Within r2SCAN, the (11-20) surface of SnAlSrH [P3m1] (6.7 Å thin film) is found to have an EA of 3.81 eV.
A sheet of FeBr3 [R-3] (2 layers) was studied in HSE06, where its EA equals 5.39 eV.